| Crystal | Symmetry | Functional | Superconducting temperature by anisotropic Eliashberg theory [K] | measured |
|---|---|---|---|---|
| L10 PtZn | - | anisotropic Eliashberg theory in PBEsol | 0.0 | - |
| Cr3Ge | Pm-3n | anisotropic Eliashberg theory in PBEsol | 0.8 | superconducting temperature 1.2 K (A15) |
| tetragonal Ir2ZnB2 | I4/mmm, #139 | anisotropic Eliashberg theory in PBEsol | 0.0 | - |